GaMg3 [Pm-3m], (311) face, 11.7 Å thick film by v2-sregTM -> density of states within about 0.2 eV of the Fermi energy 0.415 states/eV per atom
Ir5Ti [Cmmm], (100) face, 7.6 Å thick film by rev-vdW-DF2 -> density of states within about 0.2 eV of the Fermi energy 1.172 states/eV per atom
Ca4S3 [R-3m], (10-11) face, 6.8 Å thick film by GGA-PBEsol (remark: doubtful) -> density of states within about 0.2 eV of the Fermi energy 0.453 states/eV per atom
Fe3GeSn [R-3m], (10-11) face, 12.7 Å thick film by r2SCAN meta-GGA -> density of states within about 0.2 eV of the Fermi energy 0.535 states/eV per atom, spin polarization P close to the Fermi level -17.95 %, maximum local spin moment 2.963 μB
AuIn2Ni2 [P4/mbm], (101) face, 12.0 Å thick film by HSE06 hybrid DFT -> density of states within about 0.2 eV of the Fermi energy 0.394 states/eV per atom
Co9Ta2W [P-3m1], (0001) face, 12.4 Å thick film by r2SCAN meta-GGA -> density of states within about 0.2 eV of the Fermi energy 1.022 states/eV per atom
MgYNiCu [F-43m], (110) surface, 11.4 Å film by r2SCAN meta-GGA -> density of states within about 0.2 eV of the Fermi energy 0.699 states/eV per atom
Ge2Sc [Cmcm], (100) face, 5.8 Å thick film by BEEF-vdW -> density of states within about 0.2 eV of the Fermi energy 0.802 states/eV per atom